bond scission of adsorbed MoOBr$_{4}$ that gives MoOBr$_{3}$* and Br* on molybdenum (111) | rev-vdW-DF2 (remark: this method missed its lab check; no saddle, as the path falls straight to the products; a reactant or product has no intact minimum; further bonds break past the saddle) | energy of the highest point on the proposed path relative to the gas-phase reactant: -7.50 eV
dissociation of adsorbed O$_{2}$ into 2 O adatoms on Ru(0001) with C$_{2}$H$_{5}$ preadsorbed at 5.9 nm⁻², surface cell area 1.02 nm² | optB88-vdW//rev-vdW-DF2 (remark: the same calculation in rev-vdW-DF2 missed its lab check on clean surfaces' barriers; any barrier to entering the layer is left out; no saddle was found on the path) | energy of the highest point on the proposed path relative to the gas-phase reactant: -2.00 eV